Calculated properties

| Crystal | Case | Theory | Remark | Result |
|---|---|---|---|---|
| amorphous In-Zn oxide (In:Zn = 1:1) | O atom (bonded to 1 In and 2 Zn; 2.92 Å from the defect) at an O vacancy holding one H (charge +1; as H on metal; the missing O was bonded to 1 In and 2 Zn; nearest metals Zn at 1.8 Å, In at 2.1 Å, Zn at 2.4 Å, Zn at 3.4 Å and Zn at 3.5 Å) | r2SCAN meta-GGA | such values missed their lab check; a learned potential made the glass; the structure isn't a minimum in HSE06 | quadrupole coupling C_Q of ¹⁷O 4.66 MHz; field-gradient asymmetry η 0.56 |
| indium gallium oxide (amorphous, 2 In per 1 Ga) | O atom (bonded to 3 In and 1 Ga; 3.11 Å from the defect) at an O vacancy (charge +2; the missing O was bonded to 2 In and 1 Ga; nearest metals Ga at 2.0 Å, In at 2.3 Å, In at 2.5 Å, Ga at 2.7 Å and In at 3.0 Å) | r2SCAN meta-GGA | such values missed their lab check; a learned potential made the glass | quadrupole coupling C_Q of ¹⁷O 2.47 MHz; field-gradient asymmetry η 0.85 |
| indium zinc oxide (amorphous, 5 In per 1 Zn) | O atom (bonded to 4 In; 3.13 Å from the defect) at an O vacancy holding one H (charge +1; as H on metal; the missing O was bonded to 3 In and 1 Zn; nearest metals In at 2.1 Å, In at 2.2 Å, In at 2.6 Å, Zn at 3.3 Å and In at 3.4 Å) | LAK on r²SCAN geometries | such values missed their lab check; a learned potential made the glass | quadrupole coupling C_Q of ¹⁷O 3.54 MHz |
| indium zinc oxide (amorphous, 2 In per 1 Zn) | O atom (bonded to 3 In and 1 Zn; 2.87 Å from the defect) at interstitial H (charge +1; as a hydroxyl; nearest metals Zn at 2.4 Å, In at 2.5 Å, Zn at 2.5 Å, In at 2.9 Å and Zn at 3.1 Å) | r2SCAN meta-GGA | such values missed their lab check; a learned potential made the glass | quadrupole coupling C_Q of ¹⁷O 3.41 MHz; field-gradient asymmetry η 0.52 |